Computed values

With r2SCAN+U, we obtain for Ca2Fe2O5 (Pmn21) a net magnetic moment of 0.0 μB/atom.
Calculations on Gd₃Re₂B₁₀ (P2/m) with PBE yield a formation energy of -0.5 eV/atom.
Calculations on γ-molybdenum monocarbide with r²SCAN yield a density of 8.67 g/cm³, an energy above competing phases of -59 meV/atom, a cohesive energy of 6.78 eV/atom and a states at Fermi level of 0.19 per eV per atom. When it is measured, the density is 8.65 g/cm³ (γ, hexagonal).
With r2SCAN+U, we obtain for CoScAlO₄ (R3m) a net magnetic moment of 0.0 μB/atom.
Calculations on YZrSn (Pnma) with r²SCAN yield a density of 6.27 g/cm³, a cohesive energy of 5.00 eV/atom and a states at Fermi level of 0.66 per eV per atom.
Calculations on MgFe(CO₃)₂ (R3̄) with r2SCAN+U (remark: the magnetic order is undecided) yield a largest atomic moment of 3.51 μB, a magnetisation of 0.49 T and a lead of parallel spins over the best other order of 0.0 meV per magnetic atom.
With r²SCAN, we obtain for BaLaMgRuO₆ (F4̄3m) a density of 6.57 g/cm³ and a cohesive energy of 5.74 eV/atom.
With a learned potential, which relaxed it where DFT didn't, we obtain for Fe₃WN₄ (Pm3̄m) a volume, as a learned potential alone relaxes it of 9.33 Å³ per atom, a formation energy, as a learned potential alone relaxes it of 0.047 eV per atom and an energy above rivals, as a learned potential alone relaxes it of 221 meV per atom.